Computed values

orthorhombic V-Ru compound V2Ru (No. 63), (0 0 1) surface plane, 10.5 Å film by r2SCAN → mean distance to the closest neighbouring atom 2.526 Å, separation of the film's two opposite outermost atomic planes 8.444 Å, min. internuclear distance 2.444 Å
orthorhombic nickel silicide (Ni5Si) (No. 65), (0 1 0) surface plane, 5.1 Å film by PBEsol → mean distance to the closest neighbouring atom 2.375 Å, separation of the film's two opposite outermost atomic planes 3.240 Å, min. internuclear distance 2.373 Å
Mg-Zr-Zn compound Mg2Zr2Zn, (001)-oriented film, about 10 Å thick (on the ordered crystal's own axes), with Cd for the outermost Mg by PBEsol → mean distance to the closest neighbouring atom 2.928 Å, z_max − z_min of the atomic positions 7.763 Å, nearest-neighbor distance between a substituted site and the rest of the film 3.027 Å
La3GaO (C2/m), (110) surface, 12.4 Å film by r2SCAN → mean distance to the closest neighbouring atom 2.582 Å, separation of the film's two opposite outermost atomic planes 11.73 Å, min. internuclear distance 2.252 Å
tetragonal lanthanum copper cobalt phosphide (LaCuCoP2) (No. 119), (1 0 0) surface plane, 7.9 Å film by PBEsol → mean distance to the closest neighbouring atom 2.354 Å, separation of the film's two opposite outermost atomic planes 6.179 Å, min. internuclear distance 2.165 Å
Sr3Cu2Ge3 (Cmcm), (001) surface, 7.9 Å film by r2SCAN → mean distance to the closest neighbouring atom 2.680 Å, separation of the film's two opposite outermost atomic planes 5.921 Å, min. internuclear distance 2.390 Å
tetragonal Fe-Al compound Fe3Al (No. 139), (1 0 0) surface plane, 4.0 Å film by PBEsol → mean distance to the closest neighbouring atom 2.372 Å, separation of the film's two opposite outermost atomic planes 2.562 Å, min. internuclear distance 2.266 Å
zircon-type YbVO4, (1 1 0) surface plane, 9.9 Å film by PBEsol → mean distance to the closest neighbouring atom 1.792 Å, separation of the film's two opposite outermost atomic planes 9.447 Å, min. internuclear distance 1.695 Å
monoclinic tantalum selenide (Ta2Se3) (No. 11), (0 1 0) surface plane, 8.4 Å film by r2SCAN → mean distance to the closest neighbouring atom 2.519 Å, separation of the film's two opposite outermost atomic planes 7.928 Å, min. internuclear distance 2.436 Å
tetragonal Zr-Ag compound Zr2Ag3 (No. 139), (1 1 0) surface plane, 9.5 Å film by r2SCAN → mean distance to the closest neighbouring atom 2.858 Å, separation of the film's two opposite outermost atomic planes 7.119 Å, min. internuclear distance 2.815 Å
BaSnBi2, (001) film, about 9 Å thick (on the ordered crystal's own axes), with Sb for the outermost Bi by PBEsol → mean distance to the closest neighbouring atom 3.096 Å, z_max − z_min of the atomic positions 7.043 Å, nearest-neighbor distance between a substituted site and the rest of the film 2.942 Å
NbCu2 (P63/mmc), (10-10) surface, 4.2 Å film by r2SCAN → mean distance to the closest neighbouring atom 2.417 Å, separation of the film's two opposite outermost atomic planes 2.696 Å, min. internuclear distance 2.403 Å
monoclinic W-Mo compound W7Mo5 (No. 12), (1 0 0) surface plane, 20.0 Å film by r2SCAN → mean distance to the closest neighbouring atom 2.702 Å, separation of the film's two opposite outermost atomic planes 17.74 Å, min. internuclear distance 2.655 Å
rhombohedral Cr-Fe compound Cr3Fe (No. 166), (0001) surface plane, 4.0 Å film by PBEsol → mean distance to the closest neighbouring atom 2.170 Å, separation of the film's two opposite outermost atomic planes 3.035 Å, min. internuclear distance 2.065 Å
Ti2RuNi2Al5 (P4/mmm), (110) surface, 4.1 Å film by r2SCAN → mean distance to the closest neighbouring atom 2.520 Å, separation of the film's two opposite outermost atomic planes 2.200 Å, min. internuclear distance 2.415 Å
rhombohedral In2Ga2PSb3 (No. 166), (11-20) surface plane, 9.9 Å film by r2SCAN → mean distance to the closest neighbouring atom 2.700 Å, separation of the film's two opposite outermost atomic planes 8.185 Å, min. internuclear distance 2.620 Å